AuB (Fmmm); LDA; average DOS within approximately ±0.4 eV of the Fermi level: 0.263 states/eV per atom
Ti5Ge3 (titanium germanide) (P63/mcm, No. 193), vanadium substituting for Ti (8-fold site), 1/20 substitution; HSEsol; average DOS within approximately ±0.4 eV of the Fermi level: 0.420 states/eV per atom
Sc-Pt-Sn compound Sc6PtSn2 (P31m, No. 157), neutral Sc-site vacancy (13-fold site), 27 atoms/cell; r2SCAN-L; average DOS within approximately ±0.4 eV of the Fermi level: 1.166 states/eV per atom
Ca-Nb-Au compound CaNb23Au8 (I-4m2, No. 119); r2SCAN; average DOS within approximately ±0.4 eV of the Fermi level: 1.044 states/eV per atom
W-Cr compound W13Cr3 (Amm2, No. 38), Hf substituting for W (site 2 of 7), 1/26 substitution; r2SCAN; average DOS within approximately ±0.4 eV of the Fermi level: 0.467 states/eV per atom
D022 NbAl3, As substituting for Nb, As doping level: 11.1%; HSE06; average DOS within approximately ±0.4 eV of the Fermi level: 0.148 states/eV per atom
Ag-Al compound Ag7Al (P4/mmm, No. 123); HSE06 (remark: doubtful); average DOS within approximately ±0.4 eV of the Fermi level: 0.262 states/eV per atom
ordered CaAu2In0.5Al1.5 (P-4m2, No. 115), neutral Al-site vacancy (5-fold site), 30 atoms/cell; r2SCAN; average DOS within approximately ±0.4 eV of the Fermi level: 0.409 states/eV per atom
Ni6In2C (Fm-3m), neutral C interstitial, 36-atom cell; TM; average DOS within approximately ±0.4 eV of the Fermi level: 0.574 states/eV per atom
Pd-Ag compound Pd5Ag4 (I4/mmm, No. 139), neutral Ag antisite on the Pd site (next to 6 Ag and 6 Pd), 27 atoms/cell; r2SCAN; average DOS within approximately ±0.4 eV of the Fermi level: 0.556 states/eV per atom
L12 TiAl3 (Pm-3m), Mo substituting for Al, 1 in 24; PBEsol; average DOS within approximately ±0.4 eV of the Fermi level: 0.505 states/eV per atom
cubic perovskite KFeF3, O substituting for F, O doping level: 4.17%; HSE06; average DOS within approximately ±0.4 eV of the Fermi level: 0.124 states/eV per atom; DOS spin polarization near EF: -99.99 %; net spin magnetisation per cell: 33 Bohr magnetons; highest spin moment of any atom: 3.794 Bohr magnetons
Ba-Mg-Ag compound Ba4Mg3Ag (P4/mmm, No. 123), Pb substituting for Mg (14-fold site), 1/12 substitution; HSE06; average DOS within approximately ±0.4 eV of the Fermi level: 0.775 states/eV per atom
PdCuAl2 (Fm-3m), Ni substituting for Pd, 1 in 8; PBEsol; average DOS within approximately ±0.4 eV of the Fermi level: 0.208 states/eV per atom
TiSi2 (titanium silicide) (C2/c, No. 15); rSCAN; average DOS within approximately ±0.4 eV of the Fermi level: 0.266 states/eV per atom
Ni7Ge (nickel germanide) (P-6m2, No. 187); HSE06; average DOS within approximately ±0.4 eV of the Fermi level: 0.293 states/eV per atom; DOS spin polarization near EF: -19.71 %; highest spin moment of any atom: 0.923 Bohr magnetons
Al2C (aluminum carbide) (P63/mmc, No. 194), Pb substituting for Al, 1/36 substitution; r2SCAN; average DOS within approximately ±0.4 eV of the Fermi level: 0.113 states/eV per atom
Bi2S2Te (Fmmm); rMS-RPBEl; average DOS within approximately ±0.4 eV of the Fermi level: 0.478 states/eV per atom
ordered PtS0.75Se0.75Te0.5 (P1, No. 1); rVV10; average DOS within approximately ±0.4 eV of the Fermi level: 0.347 states/eV per atom
Sr-Ca-Rh compound SrCa3Rh (P-1, No. 2), neutral Rh-site vacancy, 30 atoms/cell; r2SCAN+SOC; average DOS within approximately ±0.4 eV of the Fermi level: 0.739 states/eV per atom
infinite-layer CaCuO2, W substituting for Ca, 1/8 substitution; r2SCAN; average DOS within approximately ±0.4 eV of the Fermi level: 0.303 states/eV per atom
ordered PtS0.6Se1.2Te0.2 (P3m1, No. 156); HISS; average DOS within approximately ±0.4 eV of the Fermi level: 0.163 states/eV per atom
Zr2TiN (zirconium titanium nitride) (Immm, No. 71), neutral C at an interstitial site, 36 atoms/cell; LDA; average DOS within approximately ±0.4 eV of the Fermi level: 0.739 states/eV per atom
IrPtGe (iridium platinum germanide) (F-43m, No. 216), neutral Pt self-interstitial, 24 atoms/cell; PBEsol; average DOS within approximately ±0.4 eV of the Fermi level: 0.340 states/eV per atom
Ta2AlC MAX phase, Be substituting for Al, Be doping level: 25%; r2SCAN+SOC; average DOS within approximately ±0.4 eV of the Fermi level: 0.339 states/eV per atom
Sc-Zr-Co compound ScZr3Co8 (R3m, No. 160), Lu substituting for Sc, 1/4 substitution; HSEsol; average DOS within approximately ±0.4 eV of the Fermi level: 0.757 states/eV per atom
Y4Zr4Bi3Sb (Amm2); r2SCAN; average DOS within approximately ±0.4 eV of the Fermi level: 0.907 states/eV per atom; ΔE_mix vs. I4/mmm YZrSb and I4/mmm YZrBi: 1.162 meV per atom
YCo2AlC (yttrium cobalt aluminum carbide) (Cmcm, No. 63), Hf substituting for Y, 1/6 substitution; r2SCAN+SOC; average DOS within approximately ±0.4 eV of the Fermi level: 0.545 states/eV per atom
Pt-Pd-Al compound PtPdAl (Pnma, No. 62), Si substituting for Al, 1/8 substitution; SG4; average DOS within approximately ±0.4 eV of the Fermi level: 0.337 states/eV per atom
Ga2In3BAsSb5 (Pmm2); BEEF-vdW; average DOS within approximately ±0.4 eV of the Fermi level: 0.084 states/eV per atom
SnHf2MoS8 (tin hafnium molybdenum sulfide) (C2/m, No. 12), neutral Hf-site vacancy, 24 atoms/cell; r2SCAN; average DOS within approximately ±0.4 eV of the Fermi level: 0.294 states/eV per atom
Ra2SrPtO6 (radium strontium platinum oxide) (Fm-3m, No. 225), Y substituting for Ra, 1/8 substitution; r2SCAN+SOC; average DOS within approximately ±0.4 eV of the Fermi level: 0.527 states/eV per atom